Simulation summary

formula; system; functional; shortest adsorbate-surface H(ads)···N(surf) contact (non-bonded) [Å]; largest adsorption-induced change in Co-C bond length [Å]
dicobalt hexacarbonyl tert-butylacetylene adsorbed on Si(100)-(2×1), with one NH2 and one H on each dimer, and every NH2 on the same side of the row; coverage 0.42 per nm², intact; r2SCAN+rVV10; 2.52; 0.011